Simulation summary

[WC] BaCoO2H [P4/mmm] (remark: doubtful: it includes the strain energy of another functional's geometry): heat of formation = -1.4 eV per atom
[optB88-vdW] AuSi4As2 [C2/m] (remark: doubtful: it includes the strain energy of another functional's geometry): heat of formation = 0.2 eV per atom
[WC] Nb-Fe-Pd compound Nb6FePd [Pm-3]: heat of formation = -0.1 eV per atom
[DFT-PBEsol] magnesium cadmium tin selenide MgCd2Sn2Se5 [R-3m]: heat of formation = -0.6 eV per atom
[SOGGA] Y2Co2CPb2 [C2/m] (remark: doubtful: it includes the strain energy of another functional's geometry): heat of formation = -0.3 eV per atom
[DFT-r2SCAN] Sr-Ag-Pd-Al compound Sr2AgPd3Al4 [P-4m2]: heat of formation = -0.6 eV per atom
[DFT-PBEsol] Nb3Pt4 [I4/mmm]: heat of formation = -0.6 eV per atom
[DFT-r2SCAN] InAl5As3Sb3 [P3m1]: heat of formation = -0.4 eV per atom